* Cu<sub>2</sub>NiHf<sub>3</sub> in Cmmm, No. 65: r2SCAN plasma frequency 4.22 eV, rms Fermi velocity 3.32 ×10⁵ m/s, resistivity times mean free path 10.1 ×10⁻¹⁶ Ω m², lowest plasma frequency 4.14 eV, highest plasma frequency 4.34 eV, resistivity times mean free path along best axis 9.53 ×10⁻¹⁶ Ω m²